Calculated properties

substitutional P on the Si site near the Si(001) surface covered with SiO₂, 2.7 Å into the Si from interface 1
functional: HSE06
remark: one site in one model; includes a wider rearrangement of the stack; this method missed its lab check
Et − Ev (+1/0), Si: 0.60 eV

V_Si near the HfO₂/Si(001) interface, 1.6 Å into the Si from interface 2, the lower (001) face of Si against HfO2, at a site bonded to 4 Si
functional: HISS
remark: one site in one model; includes a wider rearrangement of the stack; a charge may be bound only by the small cell; the same calculation in HSE06 missed its lab check
Et − Ev (-1/-2), Si: 1.38 eV